compound; space group; functional; hyperbolic bandwidth [eV]; average interband dielectric loss factor ε″ over the 800–2500 nm band
NaAu2Ga4; Pnma; DFT-r2SCAN; 0.00; 60
SrRh3B2; P6/mmm; DFT-r2SCAN; 0.00; 23
LaNiPdSnSb; P4/nmm; DFT-r2SCAN; 0.00; 24
Sr2Ni4Ga3Si; P-4m2; DFT-r2SCAN; 0.00; 38
In2Ga3Sn; C2/c; DFT-r2SCAN; 0.00; 82
Mg4NiRh; P4/mmm; DFT-r2SCAN; 0.00; 23
Mg2HfIn4; Cmmm; DFT-r2SCAN; 0.00; 46
La2YHfAs4; P2/m; r²SCAN+rVV10; 0.00; 2.7
Hg2In2ClF; Pmc21; r²SCAN+rVV10; 0.15; 8.1
Ca5Au5Zn2; C2/m; DFT-r2SCAN; 0.00; 38
Y2Fe3Ru; P63/mmc; DFT-r2SCAN; 0.00; 46
MnNi2Ga2; P-3m1; DFT-r2SCAN; 0.00; 23